Simulation summary

With PET-OMat-S (machine-learned potential), we obtain for BiInCu (P6₃mc) a stiffness matrix element C44 of 17.21 GPa, a Hill-averaged Poisson ratio of 0.373, a longitudinal wave velocity of the polycrystalline aggregate of 2.843 km s⁻¹, an aggregate shear-wave velocity VS of 1.278 km s⁻¹ and a Debye temperature derived from elastic moduli of 147.3 K.
Calculations on Zr2AgZn (P4/mmm) with TPSS yield a ΔEf of -0.2 eV/atom.
Calculations on CuNb (Cmcm) (on the lattice of NbIr) with DFT-r2SCAN yield an average DOS within approximately ±0.2 eV of the Fermi level of 0.946 states/eV per atom, a mean carrier speed at the Fermi energy of 2.749 10⁵ m/s, an orientationally averaged unscreened plasma frequency of 3.695 eV and a directionally averaged resistivity–mean free path product of 12.51 10⁻¹⁶ Ω m².
Calculations on Fe₂YLaGe₂Si₄ (Amm2) with DFT-r2SCAN yield a V/N of 17 Å³/atom.
Calculations on Sc2Zn2AsSbO2 (P4mm) with PET-MAD-S 1.6 (machine-learned potential) yield a stiffness matrix element C44 of 7.87 GPa and a Hill-averaged Poisson ratio of 0.368.
Calculations on MgCd₆S₇ (R3m) with GW (G0W0@r2SCAN) yield a computed Eg of 2.4 eV.
Calculations on RhYLiAs (F-43m) with DFT (LDA) yield a computed lowest direct bandgap of 0.660 eV.
With r2SCAN+D3(BJ), we obtain for Ga₂Mg₂Se₅ (P-3m1) (on the lattice of Mg2Al2Se5) an average nearest-neighbor distance of 2.462 Å and a mean bond length between the Ga site and its 4 nearest neighbours of 2.435 Å.
Calculations on IrRuZrSc (F-43m) with PBEsol+DMFT yield a largest long-lived d-shell local moment in the paramagnetic state of 0.061 μB, a largest instantaneous d-shell magnetic moment of 1.452 μB and a ratio of the quasiparticle effective mass to the band mass of 1.059.
Calculations on InAg₄Y₃Se₈ (C2/m) with MACE-MPA-0 (machine-learned potential) yield a ΔEf of -0.9 eV/atom.
With SOGGA, we obtain for BiFrCl₆ (R-3) a lowest ω_opt(Γ) (< 0 if imaginary) of 31.10 cm-1.
Calculations on Ca2ZrSnN4 (P2/m) with GLLB-SC (remark: doubtful) yield a conduction-band effective mass of 0.46 m₀.
With r2SCAN+rVV10, we obtain for NiTiZr₂ (P4/mmm) a ΔEf of -0.2 eV/atom.
Calculations on MgSc2N (P63/mmc) with DFT (LDA) (remark: doubtful: it includes the strain energy of another functional's geometry) yield a ΔEf of -1.2 eV/atom.
With DFT-PBEsol, we obtain for Pd₂Cl₅F₃ (Cm) a ΔEf of -0.7 eV/atom.
With DFT-HSE06, we obtain for HgNiYGe₂ (I-4m2) a V/N of 19 Å³/atom.
With DFT-PBEsol, we obtain for Ni₃Co (I4/mmm) a V/N of 10 Å³/atom.
With DFT-HSE06, we obtain for ordered SnS₀.₂₅Te₀.₇₅ (R-3m) (-1% uniaxial strain along [11-20]) a computed Eg of 0.0 eV.
Calculations on ZrGe2 (Fddd) with DFT-HSE06 (remark: without LO-TO splitting) yield a highest phonon wavenumber at q = 0 (without LO–TO splitting) of 264 cm-1.
With BEEF-vdW, we obtain for 1T-SnS₂ (+1.6% biaxial strain in the (10-10) plane, other dimensions held) a lowest ω_opt(Γ) (< 0 if imaginary) of 180.1 cm-1.
With EV93, we obtain for ScNiAs (F-43m) an orientationally averaged effective hole mass (harmonic average) of 0.296 m₀.
With DFT-r2SCAN, we obtain for CoTlCl₃ (P6₃/mmc) (-1.6% biaxial strain in the (10-10) plane) (remark: doubtful: the cells may be in different spin or electronic states, so their differences needn't come from the stated change) a lowest ω_opt(Γ) (< 0 if imaginary) of -284.5 cm-1.
With GLLB-SC, we obtain for Zn₆S₂TeSe₃ (P1) (-0.75% uniaxial strain along [001]) a computed lowest direct bandgap of 2.382 eV.
Calculations on ordered Mg₀.₂Zn₀.₈O (I-4m2) with r2SCAN+rVV10 yield a ΔEf of -1.9 eV/atom.